PBEsol predicts that a neutral palladium vacancy defect in monoclinic Sc₅Pd₄Ge₆ in C2/m, monoclinic (pure-element reservoirs, 30-atom supercell) has a formation energy of 2.1 eV.
r2SCAN gives a neutral tin interstitial in rhombohedral ZnIn₂SnO₆ in R3, rhombohedral (pure-element reservoirs, 40-atom supercell) (remark: doubtful) a formation energy of 6.4 eV.